First-principles data

Crystal & Space group & Case & measured & Method & Result \\
\hline
Rb & No. 229 & under biaxial strain of +2.4% in the (111) plane & unstrained Rb (Im-3m): plasma energy 3.65 eV (from optical plasma edge, core polarisation neglected) & r2SCAN & density of states within about 0.2 eV of the Fermi level 0.828 states/eV per atom; mean Fermi velocity 8.233 10⁵ m/s; Drude plasma energy (mean over directions) 3.775 eV; Drude plasma energy (in the basal plane) 3.776 eV; Drude plasma energy (along c) 3.773 eV; resistivity times mean free path, ρλ (mean over directions) 27.07 10⁻¹⁶ Ω m² \\
AgMo & No. 67 & - & - & PBEsol & volume 16 Å³ per atom \\
wurtzite InN & P63mc & +3.6% uniaxial strain along [11-20] & - & PET-MAD-S 1.6 (machine-learned potential) & energy relative to the unstrained cell 9.003 meV/atom; uniaxial stress, positive in tension 5.219 GPa \\
AlB2-type TaB2 & P6/mmm & - & resistivity 37.4 μΩ cm (298 K, probably sintered sample) & PBEsol & resistivity at 300 K 10 μΩ cm \\